Simulation summary

[rev-vdW-DF2] substitutional Rh at a site 4.4 Å below the Mo(110) surface (remark: this method missed its lab check on pure metals): substitution energy of Rh for Mo relative to bulk Rh and bulk Mo = 0.55 eV
[BEEF-vdW on rescaled rev-vdW-DF2 geometries] O-doped stepped Ir(211) (one dopant atom on the Ir site 2.2 Å below the surface), off-site relaxation of O (remark: the same calculation in rev-vdW-DF2 missed its lab check on pure metals; metastable, as the impurity lies over 1 eV lower away from the site): formation energy of substitutional O on the Ir site relative to H2O(g) − H2(g) and Ir(s) = 3.60 eV, segregation energy ΔE_seg referenced to a like site 4.6 Å beneath the surface (negative values favour this site) = -0.60 eV
[r2SCAN+rVV10 on rescaled rev-vdW-DF2 geometries] B in place of one Ni atom 0.7 Å below the Ni-terminated δ-Ni2Si(100) surface, axes b < a < c (remark: the same calculation in rev-vdW-DF2 missed its lab check on pure metals; the clean slab may be magnetic): E_f(B_Ni) vs. BH3(g) − 3/2 H2(g) and FM solid Ni = 0.07 eV
[r2SCAN+rVV10 on rescaled rev-vdW-DF2 geometries] Ir-doped Cu(111) (one substitutional Ir in the topmost layer) (remark: the same calculation in rev-vdW-DF2 missed its lab check on pure metals): substitution energy of Ir for Cu relative to bulk Ir and bulk Cu = 0.44 eV, segregation energy ΔE_seg referenced to a like site 4.1 Å beneath the surface (negative values favour this site) = 0.27 eV
[rev-vdW-DF2] W-doped Pt(111) (one substitutional W in the topmost layer) (remark: this method missed its lab check on pure metals): substitution energy of W for Pt relative to bulk W and bulk Pt = -0.84 eV
[r2SCAN+rVV10 on rescaled rev-vdW-DF2 geometries] substitutional Pt at a site 2.2 Å below the W(110) surface (remark: the same calculation in rev-vdW-DF2 missed its lab check on pure metals): substitution energy of Pt for W relative to bulk Pt and bulk W = 0.95 eV, segregation energy ΔE_seg referenced to a like site 4.4 Å beneath the surface (negative values favour this site) = -0.02 eV
[RPBE on rescaled rev-vdW-DF2 geometries] Al in place of one Ni atom 2.1 Å below the Al/Ni-terminated NiAl(110) surface (remark: the same calculation in rev-vdW-DF2 missed its lab check on pure metals): formation energy of substitutional Al on the Ni site, referenced to solid Al and ferromagnetic solid Ni = 1.24 eV, segregation energy ΔE_seg referenced to a like site 4.2 Å beneath the surface (negative values favour this site) = -0.38 eV
[BEEF-vdW on rescaled rev-vdW-DF2 geometries] single As_Si defect 4.4 Å beneath the Si-terminated (111) surface of C54-TiSi2, crystal axes a, b, c in order of increasing length (remark: the same calculation in rev-vdW-DF2 missed its lab check on pure metals; the clean surface is partly reconstructed): reaction energy of As-for-Si substitution by AsH3 gas, with 3/2 H2(g) and solid Si as by-products = -0.48 eV
[RPBE on rescaled rev-vdW-DF2 geometries] substitutional F at the Pt site 4.0 Å below the Si-terminated PtSi(011) surface, shortest axis b, longest axis c, fluorine relaxes out of the lattice site (remark: the same calculation in rev-vdW-DF2 missed its lab check on pure metals): ΔE for host + HF(g) → host with F replacing one Pt + ½ H2(g) + Pt(s) = 2.56 eV
[rev-vdW-DF2] substitutional Br at a site 5.2 Å below the Rh(110) surface (remark: this method missed its lab check on pure metals): ΔE for host + HBr(g) → host with Br replacing one Rh + ½ H2(g) + Rh(s) = 3.00 eV
[r2SCAN+rVV10 on rescaled rev-vdW-DF2 geometries] substitutional C at the W site 1.2 Å below the Si-terminated (112) surface of tetragonal WSi2, off-site relaxation of C (remark: the same calculation in rev-vdW-DF2 missed its lab check on pure metals; a host atom moved far off its site; metastable, as a structure with a displaced host atom lies lower): substitution energy E_subst with CH4 gas minus 2 H2 as the C source and solid W as the W sink = 5.07 eV
[r2SCAN+rVV10 on rescaled rev-vdW-DF2 geometries] Pt in place of one Si atom 4.1 Å below the Si-terminated NbSi2(10-12) surface (remark: the same calculation in rev-vdW-DF2 missed its lab check on pure metals): substitution energy of Pt for Si relative to bulk Pt and bulk Si = 1.21 eV
[rev-vdW-DF2] substitutional N on one Si site 1.4 Å below the Si-terminated NiSi2(111) surface, off-site relaxation of N (remark: this method missed its lab check on pure metals; metastable, as a structure with a displaced host atom lies lower): reaction energy of N-for-Si substitution by NH3 gas, with 3/2 H2(g) and solid Si as by-products = 2.94 eV, segregation energy ΔE_seg referenced to a like site 4.6 Å beneath the surface (negative values favour this site) = 0.10 eV
[BEEF-vdW on rescaled rev-vdW-DF2 geometries] substitutional In at a site 0.7 Å below the Ru(10-10) surface, off-site relaxation of In (remark: the same calculation in rev-vdW-DF2 missed its lab check on pure metals): reaction energy of In-for-Ru substitution by InH3 gas, with 3/2 H2(g) and solid Ru as by-products = -2.77 eV, segregation energy ΔE_seg referenced to a like site 4.6 Å beneath the surface (negative values favour this site) = -1.83 eV
[BEEF-vdW on rescaled rev-vdW-DF2 geometries] substitutional Ru on one Al site 1.1 Å below the Al-terminated Al3Ta(110) surface (remark: the same calculation in rev-vdW-DF2 missed its lab check on pure metals): substitution energy of Ru for Al relative to bulk Ru and bulk Al = 0.49 eV, segregation energy ΔE_seg referenced to a like site 4.0 Å beneath the surface (negative values favour this site) = -0.66 eV
[r2SCAN+rVV10 on rescaled rev-vdW-DF2 geometries] substitutional Pd at a top-layer Si site of Ni/Si-terminated NiSi(111), b < a < c setting (remark: the same calculation in rev-vdW-DF2 missed its lab check on pure metals): substitution energy of Pd for Si relative to bulk Pd and bulk Si = 0.71 eV, segregation energy ΔE_seg referenced to a like site 4.9 Å beneath the surface (negative values favour this site) = -0.74 eV